PET-OMAD-S (machine-learned potential) predicts that Ta8Ru(110) in I4/mmm, #139 (13.8 Å film) has a surface formation energy of 2.77 J m-2.

r2SCAN+D3(BJ)-ATM predicts that a neutral Au vacancy defect in NaAuO2 in Cmcm, #63 (48-atom cell, from the pure elements) has an E_form of 3.60 eV.